Computed values

gaseous GaMe2(OSiH3), name: dimethyl(siloxo)gallium | ωB97M-V//ωB97X-D3(BJ) | change in the cation's energy on relaxing from the neutral's geometry: -0.74 eV
gaseous Si(CH2Ph)(OMe)3, name: (benzyl)trimethoxysilane | ωB97M-V//ωB97X-D3(BJ) | change in the cation's energy on relaxing from the neutral's geometry: -0.51 eV